the zirconium titanium beryllium nitride ZrTi2BeN in Cmcm was studied in DFT-r2SCAN, where its ΔH_f equals -0.9 eV/atom.
the magnesium nickel antimonide Mg5Ni3Sb in P1 was studied in DFT-r2SCAN, where its ΔH_f equals -0.2 eV/atom.
barium fluoride (BaF2) in Cmcm was studied in DFT-PBE, where its ΔH_f equals -3.7 eV/atom. As measured, BaF2 (fluorite type, Fm-3m) has a formation enthalpy of -287 kcal/mol, or -4.149 eV/atom (298 K).
K2SrPb in P63/mmc was studied in r2SCAN+rVV10, where its ΔH_f equals -0.3 eV/atom.